First-principles data

At the r²SCAN+rVV10 level, host Zn-O bond close to the interface of an amorphous SiO2 film on amorphous InGaZnO4 (0.6 Å into the amorphous SiO2 from interface 1, total charge 0, reaction: Zn-O + H2 → Zn-H + H-O) (remark: one path at one site in one model; not checked against measurements) shows an energy of the initial state relative to the neutral site alone and H2 in the gas of -0.13 eV, an energy of the transition state relative to the neutral site alone and H2 in the gas of 2.27 eV and an energy of the final state relative to the neutral site alone and H2 in the gas of 1.97 eV.
At the r²SCAN+rVV10 level, oxygen vacancy near the a-HfO2/a-InGaZn4O7 interface (0.2 Å into the amorphous HfO2 from interface 1, total charge 0, reaction: the O vacancy + H2 → 2 H on its cations) (remark: one path at one site in one model; not checked against measurements) shows an energy of the initial state relative to the neutral site alone and H2 in the gas of 0.37 eV and an energy of the final state relative to the neutral site alone and H2 in the gas of -1.12 eV.
According to HSE06, a regular Si-O bond near the interface of SiO2 on Si(001) (0.7 Å into the amorphous SiO2 from interface 1, total charge 0, reaction: among the atoms of Si-O + H2, a step that breaks H-H and forms Si-H and O-H) (remark: one path at one site in one model; not checked against measurements) has an energy of the initial state relative to the neutral site alone and H2 in the gas of 0.36 eV and an energy of the final state relative to the neutral site alone and H2 in the gas of 1.94 eV.
According to HISS, a regular Al-O bond near the interface of amorphous Al2O3 on amorphous InGaZn4O7 (2.9 Å into the amorphous Al2O3 from interface 1, total charge 0, reaction: Al-O + H2 → Al-H + H-O) (remark: one path at one site in one model; the reactants have a lower arrangement; not checked against measurements) has an energy of the initial state relative to the neutral site alone and H2 in the gas of 1.27 eV.
At the HSE06 level, oxygen vacancy near the a-HfO2/a-SiO2 interface (5.5 Å into the amorphous HfO2 from interface 1, total charge 0, reaction: the O vacancy + H2 → 2 H on its cations) (remark: one path at one site in one model; not checked against measurements) shows an energy of the initial state relative to the neutral site alone and H2 in the gas of 0.49 eV, an energy of the transition state relative to the neutral site alone and H2 in the gas of 0.60 eV and an energy of the final state relative to the neutral site alone and H2 in the gas of -1.69 eV.
At the RPBE level, host In-O bond close to the interface of an amorphous Al2O3 film on amorphous InGaZnO4 (2.0 Å into the amorphous InGaZnO4 from interface 1, total charge 0, reaction: In-O + H2 → In-H + H-O) (remark: one path at one site in one model; the bonds that change differ from those named; not checked against measurements) shows an energy of the initial state relative to the neutral site alone and H2 in the gas of 0.66 eV, an energy of the transition state relative to the neutral site alone and H2 in the gas of 1.43 eV and an energy of the final state relative to the neutral site alone and H2 in the gas of 0.22 eV.
At the RPBE level, an O vacancy near the amorphous-Al2O3/bixbyite-In2O3(001) interface (1.1 Å into the amorphous Al2O3 from interface 2, total charge 0, reaction: the O vacancy + H2 → 2 H on its cations) (remark: one path at one site in one model; an end point may not be fully relaxed; may include a change elsewhere in the stack; not checked against measurements) shows an energy of the initial state relative to the neutral site alone and H2 in the gas of 1.15 eV and an energy of the final state relative to the neutral site alone and H2 in the gas of 0.31 eV.
According to r2SCAN, oxygen vacancy near the a-Al2O3/a-In3GaZn2O8 interface (1.7 Å into the amorphous In3GaZn2O8 from interface 2, total charge 0, reaction: the O vacancy + H2 → 2 H on its cations) (remark: one path at one site in one model; an end point may not be fully relaxed; not checked against measurements) has an energy of the initial state relative to the neutral site alone and H2 in the gas of 0.51 eV, an energy of the transition state relative to the neutral site alone and H2 in the gas of 1.62 eV and an energy of the final state relative to the neutral site alone and H2 in the gas of 0.48 eV.
At the r2SCAN level, oxygen vacancy near the a-HfO2/a-InGaZnO4 interface (0.5 Å into the amorphous InGaZnO4 from interface 2, total charge 0, reaction: the O vacancy + H2 → 2 H on its cations) (remark: one path at one site in one model; the H2 is bound to the site; the start is hardly a minimum; the reactants have a lower arrangement; not checked against measurements) shows an energy of the initial state relative to the neutral site alone and H2 in the gas of 1.16 eV.
At the RPBE level, a regular Al-O bond near the interface of amorphous HfO2 on amorphous Al2O3 (0.3 Å into the amorphous Al2O3 from interface 2, total charge 0, reaction: among the atoms of Al-O + H2, a step that breaks H-H and forms Hf-H, Hf-H and O-H) (remark: one path at one site in one model; not checked against measurements) shows an energy of the initial state relative to the neutral site alone and H2 in the gas of 1.03 eV and an energy of the final state relative to the neutral site alone and H2 in the gas of 2.15 eV.
According to RPBE, a regular Si-O bond near the interface of SiO2 on the polar faces of 4H-SiC (0.1 Å into the amorphous SiO2 from interface 1, the Si face, (0001), of 4H-SiC against SiO2, total charge 0, reaction: Si-O + H2 → Si-H + H-O) (remark: one path at one site in one model; the reactants have a lower arrangement; not checked against measurements) has an energy of the initial state relative to the neutral site alone and H2 in the gas of 1.66 eV.
At the HISS level, a regular Si-N bond near the interface of Si2N2O on Si(001) (2.2 Å into the amorphous Si2N2O from interface 1, total charge 0, reaction: Si-N + H2 → Si-H + H-N) (remark: one path at one site in one model; not checked against measurements) shows an energy of the initial state relative to the neutral site alone and H2 in the gas of 0.74 eV, an energy of the transition state relative to the neutral site alone and H2 in the gas of 1.64 eV and an energy of the final state relative to the neutral site alone and H2 in the gas of -0.29 eV.
According to HISS, an O vacancy near the interfaces of Hf0.5Zr0.5O2 over SiO2 on Si(001) (0.1 Å into the amorphous Hf0.5Zr0.5O2 from interface 2, the first interface of SiO2 with Hf0.5Zr0.5O2, total charge 0, reaction: the O vacancy + H2 → 2 H on its cations) (remark: one path at one site in one model; an end point may not be fully relaxed; not checked against measurements) has an energy of the initial state relative to the neutral site alone and H2 in the gas of 1.17 eV, an energy of the transition state relative to the neutral site alone and H2 in the gas of 1.44 eV and an energy of the final state relative to the neutral site alone and H2 in the gas of -0.83 eV.
At the HSE06 level, a regular Hf-O bond near the interface of amorphous HfO2 on amorphous In3GaZn2O8 (1.7 Å into the amorphous HfO2 from interface 1, total charge 0, reaction: among the atoms of Hf-O + H2, a step that breaks Zn-O and H-H and forms In-H, Zn-O and O-H) (remark: one path at one site in one model; not checked against measurements) shows an energy of the initial state relative to the neutral site alone and H2 in the gas of 0.34 eV and an energy of the final state relative to the neutral site alone and H2 in the gas of 0.11 eV.
According to r2SCAN, a normal Ge–Ge bond close to the interface between a nitrided GeO2 film and a (001)-oriented Ge substrate (1.1 Å into the Ge from interface 2, total charge 0, reaction: Ge-Ge + H2 → Ge-H + H-Ge) (remark: one path at one site in one model; not checked against measurements) has an energy of the initial state relative to the neutral site alone and H2 in the gas of 0.27 eV, an energy of the transition state relative to the neutral site alone and H2 in the gas of 2.83 eV and an energy of the final state relative to the neutral site alone and H2 in the gas of 1.08 eV.
At the HISS level, host Hf-O bond close to the interface of an amorphous HfO2 film on amorphous InGa3Zn2O8 (1.6 Å into the amorphous HfO2 from interface 2, total charge 0, reaction: Hf-O + H2 → Hf-H + H-O) (remark: one path at one site in one model; not checked against measurements) shows an energy of the initial state relative to the neutral site alone and H2 in the gas of 0.67 eV, an energy of the transition state relative to the neutral site alone and H2 in the gas of 1.60 eV and an energy of the final state relative to the neutral site alone and H2 in the gas of 1.20 eV.
At the r2SCAN level, host Zn-O bond close to the interface of an amorphous Al2O3 film on amorphous InGa3Zn2O8 (1.6 Å into the amorphous InGa3Zn2O8 from interface 1, total charge 0, reaction: Zn-O + H2 → Zn-H + H-O) (remark: one path at one site in one model; not checked against measurements) shows an energy of the initial state relative to the neutral site alone and H2 in the gas of 0.84 eV, an energy of the transition state relative to the neutral site alone and H2 in the gas of 1.30 eV and an energy of the final state relative to the neutral site alone and H2 in the gas of 1.07 eV.
At the HSE06 level, an O vacancy near the interfaces of HfO2 over SiO2 on Si(110) (1.2 Å into the amorphous SiO2 from interface 1, the upper (110) face of Si against SiO2, total charge 0, reaction: Si-Si + H2 → Si-H + H-Si) (remark: one path at one site in one model; not checked against measurements) shows an energy of the initial state relative to the neutral site alone and H2 in the gas of 0.56 eV, an energy of the transition state relative to the neutral site alone and H2 in the gas of 1.89 eV and an energy of the final state relative to the neutral site alone and H2 in the gas of -0.74 eV.
At the HISS level, an O vacancy near the interface of orthorhombic Hf0.5Zr0.5O2(100) on amorphous SiO2 (5.0 Å into the amorphous SiO2 from interface 1, total charge 0, reaction: Si-Si + H2 → Si-H + H-Si) (remark: one path at one site in one model; may include a change elsewhere in the stack; not checked against measurements) shows an energy of the initial state relative to the neutral site alone and H2 in the gas of 0.02 eV, an energy of the transition state relative to the neutral site alone and H2 in the gas of 2.25 eV and an energy of the final state relative to the neutral site alone and H2 in the gas of -0.77 eV.
According to HSE06, V_O near the Al2O3/Al0.25Ga0.75N(0001) interface (0.8 Å into the amorphous Al2O3 from interface 1, the Ga face, (0001), of Al0.25Ga0.75N against Al2O3, total charge 0, reaction: the O vacancy + H2 → 2 H on its cations) (remark: one path at one site in one model; an end point may not be fully relaxed; not checked against measurements) has an energy of the initial state relative to the neutral site alone and H2 in the gas of 0.95 eV.